Computed values

r2SCAN gives VMnNaF₆ in P4₂nm (+1% biaxial strain in the (001) plane, other dimensions held) (remark: doubtful: the run may have ended in a false, metastable or unconverged electronic or spin state) a density of states within about 0.4 eV of the Fermi level of 0.359 states/eV per atom and a spin polarisation near the Fermi level of 100 %.

PBEsol gives ordered PtNiGe₀.₇₅Si₁.₂₅ in Pm a density of states within about 0.4 eV of the Fermi level of 0.289 states/eV per atom.

PBEsol gives NiNa₂Cl₄ in I4₁/amd (+3% biaxial strain in the (001) plane) (remark: doubtful: the average over energy may be far from the value at the Fermi level itself, and can even change the other way) a density of states within about 0.4 eV of the Fermi level of 0.493 states/eV per atom.

vdW-DF-cx predicts that HfW3C2 in P63/mmc (+2% biaxial strain in the (0001) plane, other dimensions held) has a density of states within about 0.4 eV of the Fermi level of 0.778 states/eV per atom, an energy relative to the unstrained cell of 19.92 meV/atom and a mean in-plane stress, positive in tension of 10.80 GPa.